Simulation summary

We ran r²SCAN on La2 Mg1 O8 Ru1 Sr2 (P4/mmm, #123) and found that its formation energy from the elements is -2.87 eV/atom.
We ran r²SCAN+rVV10 on ordered Rb1.5Li1.5As (R-3m, #166) and found that its formation energy from the elements is -0.61 eV/atom.
When Ba3 Ge2 Te6 (I4/mmm, #139) is calculated with r²SCAN+rVV10, the formation energy from the elements is -1.10 eV/atom.
We ran r²SCAN on Ca2 P2 Pd1 Rh1 (Pmc2_1, #26) and found that its formation energy from the elements is -1.14 eV/atom.